{"compound": "L12 Ni₃Ti", "method": "PET-OMat-S (machine-learned potential)", "bulk modulus [GPa]": 194}
{"compound": "PtSO₄", "space_group": "I4̄, #82", "method": "PET-MAD-S 1.6 (machine-learned potential)", "bulk modulus [GPa]": 75}
{"compound": "ZnSe", "method": "LDA", "bulk modulus [GPa]": 72, "experiment": "bulk modulus = 62.5 GPa"}
{"compound": "ZnBe₂MgS₄", "space_group": "P4̄2m, #111", "method": "PBEsol+U", "bulk modulus [GPa]": 81}
{"compound": "MoV₂TiO₆", "space_group": "R3, #146", "method": "PET-OMat-S (machine-learned potential)", "bulk modulus [GPa]": 175}
{"compound": "AgCd₃NbTa₅", "space_group": "Amm2, #38", "method": "PBEsol", "bulk modulus [GPa]": 139}
{"compound": "Sn3PbGe4Si4", "space_group": "P1", "method": "MACE-MPA-0 (machine-learned potential)", "bulk modulus [GPa]": 55}
{"compound": "PdNiCa", "space_group": "Imma, #74", "method": "PBEsol", "bulk modulus [GPa]": 107}
{"compound": "Sc₆Mg₂O", "space_group": "Fm3̄m, #225", "method": "HSE06", "bulk modulus [GPa]": 65}
{"compound": "Ni₂Sc₂Te", "space_group": "P6̄m2, #187", "method": "PBEsol", "bulk modulus [GPa]": 94}
{"compound": "Zn₄HgCdS₆", "space_group": "P3m1, #156", "method": "PET-OMat-S+D3(BJ) (machine-learned potential)", "bulk modulus [GPa]": 68}
{"compound": "Ta₄BN", "space_group": "I4̄m2, #119", "method": "PBEsol", "bulk modulus [GPa]": 220}